First-principles data

Within DFT (r2SCAN), LaFe4Ge6 (#121) is found to have a max. atomic-sphere spin moment ms of 1.63 Bohr magnetons and a total energy of the lowest non-AM ordering minus that of the lowest AM ordering of -13 meV per magnetic atom.
GdAu2Zn3 (#191) was studied in DFT (r2SCAN), where its μ0M equals 0.79 T and its DOS spin polarization at EF equals -22 %.
Within DFT (r2SCAN), Cu2GeS3 (#44) is found to have a Cu 3d PDOS at EF (states/eV/Cu atom) of 0.043, a Ge 4s PDOS at EF (states/eV/Ge atom) of 0.008, a Ge 4p PDOS at EF (states/eV/Ge atom) of 0.011 and a S 3p PDOS at EF (states/eV/S atom) of 0.033.
Dy2Te5O13 (#2) was studied in r²SCAN+rVV10, where its mh* (DOS) equals 3.6 m₀, its effective valence band density of states (300 K) equals 1.7e+20 cm^-3 and its energy spacing of the two uppermost valence bands equals 0.09 eV.
Within r²SCAN+rVV10 shifted to the HSE06 gap, Tl2ZnSnTe4 (#121) is found to have a long-wavelength refractive index of 3.49, an optical dielectric constant of 12.2, a real refractive index (589 nm) of 4.57, a birefringence Δn at long wavelengths of 0.228, an optical anisotropy Δn (589 nm) of 1.213 and a lowest photon energy with direct absorption coefficient α_dir ≥ 1 μm⁻¹ of 1.29 eV.
Within DFT (r2SCAN), Ti3MnB4 (Pmmm) is found to have a plasma frequency of 3.25 eV, a Fermi velocity vF (rms) of 3.93 ×10⁵ m/s, a ρ0λ product of 20.3 ×10⁻¹⁶ Ω m², a smallest principal plasma frequency of 2.41 eV, a maximum plasma frequency of 3.98 eV and a resistivity–mean free path product along the best axis of 14.2 ×10⁻¹⁶ Ω m².
Y3MgNi14 (#160) was studied in DFT (r2SCAN), where its zz component of the Mg electric-field-gradient tensor in its principal axis system equals 0.48 ×10²¹ V/m², its quadrupole asymmetry parameter for magnesium equals 0.00, its Mg NQCC (absolute value) equals 2.32 MHz and its position of the highest-frequency peak in the magnesium NQR spectrum equals 0.696 MHz.
Within r²SCAN+rVV10, Ca4SbNSe (#63) is found to have an electron DOS mass mde of 0.43 m₀, an effective density of states in the conduction band at 300 K of 7e+18 cm^-3, an E_CB2 − E_CB1 of 0.65 eV, an effective mass of holes of 0.44 m₀, a mh* (DOS) of 0.48 m₀ and an effective valence band density of states (300 K) of 8.2e+18 cm^-3.
Within DFT (r2SCAN), Zr2Nb2C3 (#12) is found to have an elastic constant C11 of 358 GPa, an elastic constant C12 of 117 GPa, an elastic constant C13 of 135 GPa, an elastic constant C22 of 405 GPa, an elastic constant C23 of 95.7 GPa and an elastic constant C33 of 408 GPa.
Within r²SCAN+rVV10 shifted to the HSE06 gap, PdSeBr2 (#2) is found to have a n(589 nm) at 34° from the b axis of 3.61, an index of refraction at 44° to the a-axis for a wavelength of 589 nm of 3.80 and an index of refraction at 53° to the a-axis for a wavelength of 589 nm of 4.57.
MgNb2Pt9 (#123) was studied in DFT (r2SCAN), where its real part of the dielectric function at 633 nm equals 14 and its imaginary relative permittivity (2nk) at 633 nm equals 35.
ScMg6Zr (#123) was studied in DFT (r2SCAN), where its nearest-neighbour spacing d(Mg–Mg) equals 3.15 angstrom, its NN Mg–Zr separation equals 3.15 angstrom and its NN Sc–Mg separation equals 3.17 angstrom.